With binary-encounter-Bethe (BEB) theory on Hartree-Fock orbitals with an ωB97M-V threshold, we obtain for gaseous AuMe(NH3) (name: ammine(methyl)gold) (remark: not checked against measurements; Hartree-Fock's electronic state may differ from DFT's) a peak value of the total electron ionisation cross-section Q<sub>ion</sub> of 12.8 Å² and a peak position of the electron-impact ionization cross section of 75 eV.
Calculations on gaseous AlMe(NH3) (name: ammine(methyl)aluminium) with binary-encounter-Bethe (BEB) theory on Hartree-Fock orbitals with an ωB97M-V threshold (remark: not checked against measurements) yield a peak value of the total electron ionisation cross-section Q<sub>ion</sub> of 10.7 Å² and a peak position of the electron-impact ionization cross section of 57 eV.
With binary-encounter-Bethe (BEB) theory on Hartree-Fock orbitals with an ωB97M-V threshold, we obtain for gaseous Zn(dmae) (name: (2-dimethylaminoethoxo)zinc) (remark: not checked against measurements) a peak value of the total electron ionisation cross-section Q<sub>ion</sub> of 16.4 Å² and a peak position of the electron-impact ionization cross section of 82 eV.
Calculations on gaseous HfClBr2 (name: dibromochlorohafnium) with binary-encounter-Bethe (BEB) theory on Hartree-Fock orbitals with an ωB97M-V threshold (remark: not checked against measurements; Hartree-Fock's electronic state may differ from DFT's) yield a peak value of the total electron ionisation cross-section Q<sub>ion</sub> of 14.7 Å² and a peak position of the electron-impact ionization cross section of 64 eV.
With binary-encounter-Bethe (BEB) theory on Hartree-Fock orbitals with an ωB97M-V threshold, we obtain for gaseous SiF2(NHtBu) (name: (tert-butylamido)difluorosilicon) (remark: not checked against measurements) a peak value of the total electron ionisation cross-section Q<sub>ion</sub> of 16.2 Å² and a peak position of the electron-impact ionization cross section of 85 eV.
Calculations on gaseous Te(SiH3) (name: (silyl)tellurium) with binary-encounter-Bethe (BEB) theory on Hartree-Fock orbitals with an ωB97M-V threshold (remark: not checked against measurements) yield a peak value of the total electron ionisation cross-section Q<sub>ion</sub> of 9.86 Å² and a peak position of the electron-impact ionization cross section of 54 eV.
Calculations on gaseous GeH3(vinyl) (name: vinylgermane) with binary-encounter-Bethe (BEB) theory on Hartree-Fock orbitals with an ωB97M-V threshold (remark: not checked against measurements) yield a peak value of the total electron ionisation cross-section Q<sub>ion</sub> of 9.25 Å² and a peak position of the electron-impact ionization cross section of 66 eV.
Calculations on gaseous TaF5(NCMe) (name: (acetonitrile)pentafluorotantalum) with binary-encounter-Bethe (BEB) theory on Hartree-Fock orbitals with an ωB97M-V threshold (remark: not checked against measurements; its ionization threshold is unsure; Hartree-Fock's electronic state may differ from DFT's) yield a peak value of the total electron ionisation cross-section Q<sub>ion</sub> of 13.1 Å² and a peak position of the electron-impact ionization cross section of 110 eV.
Calculations on gaseous Cu(OMe) (name: methoxocopper) with binary-encounter-Bethe (BEB) theory on Hartree-Fock orbitals with an ωB97M-V threshold (remark: not checked against measurements; Hartree-Fock's electronic state may differ from DFT's) yield a peak value of the total electron ionisation cross-section Q<sub>ion</sub> of 8.23 Å² and a peak position of the electron-impact ionization cross section of 98 eV.
With binary-encounter-Bethe (BEB) theory on Hartree-Fock orbitals with an ωB97M-V threshold, we obtain for gaseous MnI(CO)5 (name: pentacarbonyliodomanganese) (remark: not checked against measurements; its ionization threshold is unsure; Hartree-Fock's electronic state may differ from DFT's) a peak value of the total electron ionisation cross-section Q<sub>ion</sub> of 20.2 Å² and a peak position of the electron-impact ionization cross section of 86 eV.